At the r2SCAN meta-GGA level, tetragonal AgAl2V [P4/mmm] shows a lattice parameter a of 2.753 Å, a c-axis lattice parameter of 7.989 Å, a theoretical density of 5.835 g/cm³, a mean nearest-neighbor separation of 2.714 Å and a shortest interatomic distance d_min of 2.702 Å.

At the r2SCAN meta-GGA level, a germanium-for-vanadium substitution (Ge_V) in zircon-type LuO4V [I4_1/amd] (1 in every 6 substituted) shows a lattice parameter a of 7.012 Å, a c-axis lattice parameter of 6.240 Å, an average distance from the dopant site to its 4 nearest neighbors of 1.746 Å and a volume change per atom of 0.288 %.

According to r2SCAN meta-GGA, Y12Sc12ON23 [C2] has a lattice parameter a of 10.54 Å, a cell length b of 14.06 Å and a c-axis lattice parameter of 9.448 Å.

According to r2SCAN meta-GGA, a copper-for-rhodium substitution (Cu_Rh) (next to 2 Al and 10 Rh) in cubic AlRh7 [Fm-3m] (1 in every 28 substituted) has a lattice parameter a of 7.579 Å, an average distance from the dopant site to its 12 nearest neighbors of 2.678 Å and a volume change per atom of -0.365 %.

At the r2SCAN meta-GGA level, an indium-for-zinc substitution (In_Zn) (site 2 of 2) in monoclinic ordered Cd0.4Zn0.6S [C2] (1 in every 9 substituted) shows a lattice parameter a of 12.60 Å, a cell length b of 5.639 Å, a c-axis lattice parameter of 8.890 Å, an average distance from the dopant site to its 4 nearest neighbors of 2.579 Å and a volume change per atom of 3.098 %.

According to r2SCAN meta-GGA, a tin-for-gallium substitution (Sn_Ga) in trigonal Ga6RuSr2 [P-3] (1 in every 18 substituted) has a lattice parameter a of 6.054 Å, a c-axis lattice parameter of 5.864 Å, an average distance from the dopant site to its 3 nearest neighbors of 2.778 Å and a volume change per atom of 2.016 %.

According to HSE06 hybrid DFT, a nickel-for-copper substitution (Ni_Cu) in chalcopyrite AlCuSe2 (x_Ni = 10%) has a lattice parameter a of 5.650 Å, a c-axis lattice parameter of 10.99 Å, an average distance from the dopant site to its 4 nearest neighbors of 2.439 Å and a volume change per atom of 0.015 %.

At the r2SCAN meta-GGA level, a tin-for-aluminum substitution (Sn_Al) (site 4 of 4) in monoclinic Al5Mn [P2_1/m] (1 in every 30 substituted) shows a lattice parameter a of 3.176 Å, a cell length b of 8.350 Å, a c-axis lattice parameter of 6.968 Å, an average distance from the dopant site to its 2 nearest neighbors of 2.608 Å and a volume change per atom of 1.614 %.